Calculations on Cu₁₁Ni₄Co (space group P4/mmm) with DFT-r2SCAN yield a crystallographic density Dx of 9.25 g/cm3, a formation energy ΔEcp relative to the most competing phases of 15 meV per atom, an atomisation energy per atom of 4.12 eV/atom and a total DOS at the Fermi energy of 0.60 per eV per atom. Calculations on TiTl₂O₃ (space group Pnma) with DFT-r2SCAN yield a crystallographic density Dx of 7.22 g/cm3, a formation energy ΔEcp relative to the most competing phases of -49 meV per atom and an atomisation energy per atom of 4.97 eV/atom.